Calculated properties

* ThNI (thorium nitride iodide) (space group P4/nmm): r²SCAN+rVV10 with HSE06 band edges p-type pinning energy E_pin(p) − E_VBM 0.79 eV, depth of the n-type pinning level below EC -0.62 eV
* RhS3Sb (space group Pnma): r²SCAN with HSE06 band edges (remark: only lower bounds) p-type pinning energy E_pin(p) − E_VBM 0.18 eV, depth of the n-type pinning level below EC 0.22 eV
* Ir3Si5 (space group P21/c): r²SCAN with HSE06 band edges p-type pinning energy E_pin(p) − E_VBM 0.05 eV, depth of the n-type pinning level below EC 0.26 eV
* Bi2W2O9 (space group Pbcn): r²SCAN with HSE06 band edges (remark: only lower bounds) p-type pinning energy E_pin(p) − E_VBM 1.46 eV, depth of the n-type pinning level below EC 0.19 eV